Computed values

compound & case & functional & remark & result \\
\hline
Ni solute at the Σ9(114)[1-10] STGB in fcc Rh & solute coverage of one atom per 1.23 nm² & r²SCAN & not checked against measurements; the host has moments that may be an artifact; the fracture surfaces are metastable & energy change on moving the solute from a substitutional site in bulk Rh to its most stable site on either fracture surface -0.35 eV \\
Mn at the coincidence interface of Rh(111) with N-terminated TiN(111) & one solute atom per 1.00 nm², matched at 16:13 surface cells, rotated by 13.9°, TiN strained by -0.4% and -0.4% & r²SCAN & not checked against measurements; an idealized interface, with no sites tried inside the TiN; the host has moments that may be an artifact & ΔE_seg (free surface) for a solute moving from a bulk Rh substitutional site onto the TiN fracture surface, negative if bound -0.72 eV \\